## RuTlRbBr6 [P312, #149]
r²SCAN+rVV10 results
mean Bader charge on rubidium atoms: 0.86 e
mean Bader charge on thallium atoms: 0.97 e
mean Bader charge on ruthenium atoms: 0.86 e
mean Bader charge on bromine atoms: -0.45 e

## Ga2PdSr3 [Pnma, #62]
DFT (r2SCAN) results
mean Bader charge on strontium atoms: 1.27 e
mean Bader charge on palladium atoms: -1.34 e
mean Bader charge on gallium atoms: -1.24 e